DFT-r2SCAN predicts that an O atom (bonded to 2 In and 1 Ga; to 2 In and 2 Ga without the defect; 3.28 Å from the defect) at an O vacancy holding one H (charge +1; as H on metal; the missing O was bonded to 1 Ga and 3 Zn; nearest metals Zn at 1.8 Å, Zn at 1.9 Å, Zn at 2.6 Å, Ga at 3.0 Å and In at 3.4 Å) in amorphous form of InGaZnO$_{4}$ (remark: not checked against measurements; a learned potential made the glass; without the cell's charged background, about 0.2 eV higher per unit of positive charge; with the core hole its sign may differ) has an initial-state O 1s binding-energy shift (relative to its element's mean in the defect-free film) of -0.14 eV and an initial-state O 1s binding-energy shift (relative to the same atom without the defect) of -0.05 eV.